{"compound": "atomic F adsorbed on TiN(111), with a full layer of NH in the places of the next N", "system": "coverage of 1.08 nm⁻²", "method": "r²SCAN+rVV10", "remark": "an idealized termination; a bond of the surface opens", "surface deformation energy [eV]": 2.85, "E_int between the deformed adsorbate and surface [eV]": -7.22, "non-local dispersion part of the adsorption energy [eV]": 0.05, "adsorption-induced change in zero-point energy [eV]": 0.05, "highest harmonic ν̃ of the adsorbate [cm^-1]": 704}
{"compound": "InMe3 adsorbed on amorphous HfO2 with 6.7 F per nm²", "system": "undissociated, 0.84 molecules/nm²", "method": "r²SCAN+rVV10", "remark": "one small patch, and a learned potential made the glass; the surface is metastable, as it has a lower form", "surface deformation energy [eV]": 0.28, "deformation energy of the adsorbate [eV]": 0.40, "E_int between the deformed adsorbate and surface [eV]": -1.98, "non-local dispersion part of the adsorption energy [eV]": -0.54}
{"compound": "benzotriazole adsorbed on Si(100)-(2×1), with one Cl on each dimer atom", "system": "coverage 0.85 per nm², intact", "method": "r²SCAN+rVV10", "surface deformation energy [eV]": 0.01, "deformation energy of the adsorbate [eV]": 0.00, "E_int between the deformed adsorbate and surface [eV]": -0.42, "non-local dispersion part of the adsorption energy [eV]": -0.28}
{"compound": "dimethylamine (DMA) on clean Mo(110)", "system": "undissociated, 0.89 molecules/nm²", "method": "r²SCAN+rVV10", "surface deformation energy [eV]": 0.11, "deformation energy of the adsorbate [eV]": 0.03, "E_int between the deformed adsorbate and surface [eV]": -1.59, "non-local dispersion part of the adsorption energy [eV]": -0.35}
{"compound": "trimethyl(pyrrolidino)silane adsorbed on amorphous SiO2 with 4.1 F per nm²", "system": "undissociated, 0.69 molecules/nm²", "method": "r²SCAN+rVV10", "remark": "one small patch, and a learned potential made the glass; the surface is metastable, as it has a lower form", "surface deformation energy [eV]": 0.02, "deformation energy of the adsorbate [eV]": 0.03, "E_int between the deformed adsorbate and surface [eV]": -0.73, "non-local dispersion part of the adsorption energy [eV]": -0.57}
{"compound": "O(ads) on bare InAs(110), atomic adsorption", "system": "coverage of 0.64 nm⁻²", "method": "r²SCAN+rVV10", "remark": "a bond of the surface opens", "surface deformation energy [eV]": 0.90, "E_int between the deformed adsorbate and surface [eV]": -4.99, "non-local dispersion part of the adsorption energy [eV]": -0.06, "adsorption-induced change in zero-point energy [eV]": 0.07, "highest harmonic ν̃ of the adsorbate [cm^-1]": 694}
{"compound": "SiMe3(NHSiMe3) adsorbed on Ge(100)-(2×1), with one Cl on each dimer atom", "system": "coverage 0.78 per nm², intact", "method": "r²SCAN+rVV10", "surface deformation energy [eV]": 0.00, "deformation energy of the adsorbate [eV]": 0.01, "E_int between the deformed adsorbate and surface [eV]": -0.49, "non-local dispersion part of the adsorption energy [eV]": -0.37}
{"compound": "tBuCOOH adsorbed on Ru(0001), with a full layer of H in fcc hollows", "system": "undissociated, 0.99 molecules/nm²", "method": "r²SCAN+rVV10", "surface deformation energy [eV]": 0.01, "deformation energy of the adsorbate [eV]": 0.01, "E_int between the deformed adsorbate and surface [eV]": -0.53, "non-local dispersion part of the adsorption energy [eV]": -0.40}
{"compound": "AlEt3 adsorbed on amorphous Si3N4 with 4.3 NH2 and 4.3 NH per nm²", "system": "undissociated, 0.86 molecules/nm²", "method": "r²SCAN+rVV10", "remark": "one small patch, and a learned potential made the glass; the surface is metastable, as it has a lower form", "surface deformation energy [eV]": 0.37, "deformation energy of the adsorbate [eV]": 0.47, "E_int between the deformed adsorbate and surface [eV]": -2.62, "non-local dispersion part of the adsorption energy [eV]": -0.52}
{"compound": "NH3 adsorbed on hydroxylated MgO(111), with 13.1 bridging OH per nm²", "system": "coverage 1.09 per nm², intact", "method": "r²SCAN+rVV10", "surface deformation energy [eV]": 0.08, "deformation energy of the adsorbate [eV]": 0.00, "E_int between the deformed adsorbate and surface [eV]": -0.37, "non-local dispersion part of the adsorption energy [eV]": -0.10, "adsorption-induced change in zero-point energy [eV]": 0.06, "highest harmonic ν̃ of the adsorbate [cm^-1]": 3578}
{"compound": "GaMe3 adsorbed on hydroxylated bixbyite In2O3(111), with 3.4 bridging OH per nm²", "system": "undissociated, 0.56 molecules/nm²", "method": "r²SCAN+rVV10", "remark": "at best metastable, as a reacted form is lower in r2SCAN+rVV10", "surface deformation energy [eV]": 0.16, "deformation energy of the adsorbate [eV]": 0.46, "E_int between the deformed adsorbate and surface [eV]": -2.16, "non-local dispersion part of the adsorption energy [eV]": -0.45}
{"compound": "Si2H6 adsorbed on bare AlN(10-10)", "system": "coverage 1.08 per nm², intact", "method": "r²SCAN+rVV10", "remark": "at best metastable, as a reacted form is lower in r2SCAN+rVV10", "surface deformation energy [eV]": 0.06, "deformation energy of the adsorbate [eV]": 0.15, "E_int between the deformed adsorbate and surface [eV]": -1.06, "non-local dispersion part of the adsorption energy [eV]": -0.29}
{"compound": "TiCl4 adsorbed on bare Re(0001)", "system": "coverage 0.95 per nm², intact", "method": "r²SCAN+rVV10", "surface deformation energy [eV]": 0.27, "deformation energy of the adsorbate [eV]": 3.29, "E_int between the deformed adsorbate and surface [eV]": -6.72, "non-local dispersion part of the adsorption energy [eV]": -0.85, "adsorption-induced change in zero-point energy [eV]": 0.00, "highest harmonic ν̃ of the adsorbate [cm^-1]": 334}
{"compound": "ZnMe2 adsorbed on hydroxylated monoclinic ZrO2(-111), with 4.5 bridging OH per nm²", "system": "undissociated, 0.75 molecules/nm²", "method": "r²SCAN+rVV10", "remark": "a bond of the surface opens", "surface deformation energy [eV]": 0.53, "deformation energy of the adsorbate [eV]": 0.75, "E_int between the deformed adsorbate and surface [eV]": -2.63, "non-local dispersion part of the adsorption energy [eV]": -0.38}
{"compound": "Zr(NEtMe)4 adsorbed on bare anatase TiO2(101)", "system": "undissociated, 0.52 molecules/nm²", "method": "r²SCAN+rVV10", "remark": "partly dissociated, with a bond stretched by over 18%", "surface deformation energy [eV]": 2.89, "deformation energy of the adsorbate [eV]": 4.56, "E_int between the deformed adsorbate and surface [eV]": -10.71, "non-local dispersion part of the adsorption energy [eV]": -1.34}
{"compound": "AlMeCl2 adsorbed on amorphous Al2O3 with 7.2 OH per nm²", "system": "undissociated, 0.90 molecules/nm²", "method": "r²SCAN+rVV10", "remark": "one small patch, and a learned potential made the glass; the surface is metastable, as it has a lower form", "surface deformation energy [eV]": 0.67, "deformation energy of the adsorbate [eV]": 0.59, "E_int between the deformed adsorbate and surface [eV]": -3.74, "non-local dispersion part of the adsorption energy [eV]": -0.31}
{"compound": "aniline adsorbed on bare cubic TaN(100), distorted", "system": "undissociated, 0.65 molecules/nm²", "method": "r²SCAN+rVV10", "remark": "the thin slab distorts; the surface is metastable, as it has a lower form", "surface deformation energy [eV]": 0.88, "deformation energy of the adsorbate [eV]": 2.42, "E_int between the deformed adsorbate and surface [eV]": -5.64, "non-local dispersion part of the adsorption energy [eV]": -0.73}
{"compound": "HNMe2 adsorbed on amorphous InGaZnO4 with 6.9 OH per nm²", "system": "coverage 0.86 per nm², intact", "method": "r²SCAN+rVV10", "remark": "one small patch, and a learned potential made the glass; the surface is metastable, as it has a lower form", "surface deformation energy [eV]": 0.49, "deformation energy of the adsorbate [eV]": 0.04, "E_int between the deformed adsorbate and surface [eV]": -1.80, "non-local dispersion part of the adsorption energy [eV]": -0.37}
{"compound": "octafluorocyclobutane adsorbed on bare Pt(111)", "system": "undissociated, 0.94 molecules/nm²", "method": "r²SCAN+rVV10", "surface deformation energy [eV]": 0.00, "deformation energy of the adsorbate [eV]": 0.01, "E_int between the deformed adsorbate and surface [eV]": -0.49, "non-local dispersion part of the adsorption energy [eV]": -0.39}
{"compound": "CH2F2 on H-terminated Si0.5Ge0.5(100)-(2×1), with one H per dimer atom", "system": "undissociated, 0.82 molecules/nm²", "method": "r²SCAN+rVV10", "remark": "one random arrangement of the alloy", "surface deformation energy [eV]": 0.00, "deformation energy of the adsorbate [eV]": 0.00, "E_int between the deformed adsorbate and surface [eV]": -0.22, "non-local dispersion part of the adsorption energy [eV]": -0.14, "adsorption-induced change in zero-point energy [eV]": 0.02, "highest harmonic ν̃ of the adsorbate [cm^-1]": 3111}
{"compound": "atomic Cl adsorbed on graphite(0001)", "system": "coverage 0.77 per nm²", "method": "r²SCAN+rVV10", "surface deformation energy [eV]": 0.02, "E_int between the deformed adsorbate and surface [eV]": -0.91, "non-local dispersion part of the adsorption energy [eV]": -0.12, "adsorption-induced change in zero-point energy [eV]": 0.01}
{"compound": "H2O adsorbed on GaN(0001), with three Cl for every four top Ga atoms", "system": "coverage 0.95 per nm², intact", "method": "r²SCAN+rVV10", "remark": "distant slab atoms move, so it may depend on the cell's size; the slab has an unscreened polarization field", "surface deformation energy [eV]": 0.83, "deformation energy of the adsorbate [eV]": 0.08, "E_int between the deformed adsorbate and surface [eV]": -1.95, "non-local dispersion part of the adsorption energy [eV]": -0.13, "adsorption-induced change in zero-point energy [eV]": 0.10, "highest harmonic ν̃ of the adsorbate [cm^-1]": 3283}
{"compound": "HfCl4 adsorbed on Cu(100), with half a layer of Cl in fourfold hollows (c(2×2))", "system": "undissociated, 0.99 molecules/nm²", "method": "r²SCAN+rVV10", "surface deformation energy [eV]": 0.00, "deformation energy of the adsorbate [eV]": 0.02, "E_int between the deformed adsorbate and surface [eV]": -0.46, "non-local dispersion part of the adsorption energy [eV]": -0.35, "adsorption-induced change in zero-point energy [eV]": 0.01, "highest harmonic ν̃ of the adsorbate [cm^-1]": 397}
{"compound": "SiMe3(NHSiMe3) adsorbed on bare RuO2(110)", "system": "undissociated, 0.85 molecules/nm²", "method": "r²SCAN+rVV10", "remark": "the slab's magnetism is unchecked; the slab's magnetism is probably much exaggerated", "surface deformation energy [eV]": 0.24, "deformation energy of the adsorbate [eV]": 0.74, "E_int between the deformed adsorbate and surface [eV]": -3.33, "non-local dispersion part of the adsorption energy [eV]": -0.93}
{"compound": "NEt3 adsorbed on bare β-Mo2N(001)", "system": "undissociated, 0.69 molecules/nm²", "method": "r²SCAN+rVV10", "remark": "the surface is metastable, as it has a lower form", "surface deformation energy [eV]": 0.14, "deformation energy of the adsorbate [eV]": 0.38, "E_int between the deformed adsorbate and surface [eV]": -2.05, "non-local dispersion part of the adsorption energy [eV]": -0.72}
{"compound": "hexafluorobutadiene adsorbed on bare RuAl(110)", "system": "undissociated, 1.00 molecules/nm²", "method": "r²SCAN+rVV10", "remark": "at best metastable, as a reacted form is lower in r2SCAN+rVV10", "surface deformation energy [eV]": 0.34, "deformation energy of the adsorbate [eV]": 2.61, "E_int between the deformed adsorbate and surface [eV]": -5.70, "non-local dispersion part of the adsorption energy [eV]": -0.59}